At the HSE06+D3 level, IBr3 (P-1) (on the lattice of ICl3) shows a theoretical minimum direct energy gap of 2.075 eV and a directionally averaged hole effective mass (harmonic mean) of 1.562 m_e.
At the r²SCAN level, In₃Al₂Sb₃As₂ (#8) (biaxially strained by +1% in the (001) plane) shows a theoretical minimum direct energy gap of 0.467 eV.